First-principles data

TiNb2C3 in P-3m1 by Meep, on r2SCAN+rVV10 → WGP extinction ratio at 248 nm 34.8 dB, WGP transmittance at 248 nm 45 %
YBiSe2 in R-3m by Meep, on r2SCAN+rVV10 → WGP extinction ratio at 248 nm 17.8 dB, WGP transmittance at 248 nm 44 %